SiO₂ glass, one HCl molecule, at one cell's bottleneck, in a ring of 9 Si and 9 O atoms, centred 2.51 Å from the nearest atom of the undisturbed glass, closest contact H to O 1.70 Å by rev-vdW-DF2 on r2SCAN+rVV10 geometries (remark: not checked against measurements; a learned potential made the glass) => barrier to permeation (highest point of the easiest path through the glass, relative to the free gas) 0.23 eV, barrier to diffusion (highest point of the easiest path through the glass, relative to the lowest site) 0.61 eV
organosilicate glass (SiCOH) with two methyl groups to three Si (modelled as Si27C18O45H54), one H2O molecule, at one cell's bottleneck, centred 1.61 Å from the nearest atom of the undisturbed glass, closest contact H to O 2.07 Å by PBE0-D3(BJ) on r2SCAN+rVV10 geometries (remark: not checked against measurements; the glass is a bond-switching model; a lower path may be missing) => barrier to permeation (highest point of the easiest path through the glass, relative to the free gas) -0.07 eV, barrier to diffusion (highest point of the easiest path through the glass, relative to the lowest site) 0.32 eV